Computed values

MgZnO2 (Pmc2₁) containing 6.6×10²⁰ cm⁻³ Zr dopants on Mg sites (Zr occupancy of 3.12% of the Mg sites), ordered alloy, periodic array of neutral dopants, at the undoped r2SCAN lattice, no spin-orbit coupling; r²SCAN (remark: not checked against measurements); mean energy of the lowest Zr d level in the conduction band (above the valence band edge) 4.68 eV; bottom of the lowest Zr d level in the conduction band (above the valence band edge) 4.62 eV; top of the lowest Zr d level in the conduction band (above the valence band edge) 4.74 eV; filling of the lowest Zr d level in the conduction band 0.0 %; share on Zr of the lowest Zr d level in the conduction band 66 %